With rev-vdW-DF2, we obtain for atomic H coadsorbed with 4.0 preadsorbed I atoms per nm² on Rh(111) (lateral cell area: 1.01 nm²) a shortest adsorbate-to-substrate H–Rh bond distance of 1.81 Å.